Simulation summary

HSE06+D3 run on PICl6 (P-421m), at 2 GPa finished: a = 9.002 Å, lattice constant c = 5.490 Å, ρ_calc = 2.766 g/cm3, mean nearest-neighbour distance = 2.154 Å, minimum first-shell distance around I = 2.520 Å, distance from iodine to the furthest atom in its first coordination sphere = 2.520 Å; vs lab value: PICl6 (tetragonal, P-421m) at ambient pressure: a = 9.26, c = 5.68 Å (single crystal, X-ray diffraction), density = 2.53 g/cm³ (single crystal, X-ray density from lattice constants, X-ray diffraction)
DFT-HSE06 run on MnTiW (I4mm), ε_biax = +2% in the (110) plane finished: near-Fermi-level density of states (DOS, window half-width ≈ 0.2 eV) = 0.273 states/eV per atom, mean Fermi velocity ⟨v_F⟩ = 7.050 10⁵ m/s
TASK run on S (P3221), +4.5% (11-20) biaxial strain, out-of-plane dimension fixed (remark: doubtful) finished: electron band mass = 0.74 m₀
DFT-PBEsol run on SrPd2In (R-3m) (remark: doubtful) finished: mean Fermi velocity ⟨v_F⟩ = 6.770 10⁵ m/s
vdW-DF3-opt2 run on Au3O4Sb (P-43n) finished: near-Fermi-level density of states (DOS, window half-width ≈ 0.4 eV) = 0.534 states/eV per atom
DFT-PBEsol run on As2Mo (Cmc21), at 3 GPa finished: near-Fermi-level density of states (DOS, window half-width ≈ 0.2 eV) = 0.193 states/eV per atom
r2SCAN+SOC run on SrAg3 (Pmmn) finished: near-Fermi-level density of states (DOS, window half-width ≈ 0.2 eV) = 0.356 states/eV per atom, relative energy vs. the R-3m polymorph = -0.83 meV/atom
DFT-HSE06 run on Zr3TiAs4 (P3m1), at 2.5 GPa finished: near-Fermi-level density of states (DOS, window half-width ≈ 0.2 eV) = 0.256 states/eV per atom